| Formula | Symmetry | Case | Method | Remark | a_iso(⁹¹Zr) [MHz] |
|---|---|---|---|---|---|
| monoclinic ZrO2 | P21/c | Mg–Cl complex (MgZr–ClO), charge -2, spin 1/2, on the O site with 3 Zr at a mean 2.09 Å, about C1 symmetry, nucleus: Zr with 7 O at 2.04 to 2.30 Å, 5.63 Å from the atom with the most spin | r2SCAN on HSE06 geometries | hardly checked against measurements for such a metal; much of the isotropic part may be the PAW potential's error; the isotropic part is numerically unsure by about 3 MHz; the orbital term is left out, and may be large; the isotropic part lacks core polarization; in a test radical the isotropic part was over 25% off the all-electron value | -5.35 |
| ordered Hf0.5Zr0.5O2 | Pc | N–F complex (NO–FO), polar orthorhombic phase, Hf and Zr in alternate (001) planes, charge -1, spin 1/2, on the O site with 1 Hf and 2 Zr at a mean 2.11 Å and the O site with 2 Hf and 2 Zr at a mean 2.19 Å, about C1 symmetry, nucleus: Zr with 6 O at 2.11 to 2.41 Å and 1 F at 2.17 Å, with the most spin | r2SCAN on HSE06 geometries | hardly checked against measurements for such a metal; much of the isotropic part may be the PAW potential's error; the isotropic part is numerically unsure by about 3 MHz; the orbital term is left out, and may be large; the isotropic part lacks core polarization; in a test radical the isotropic part was over 25% off the all-electron value | 70.0 |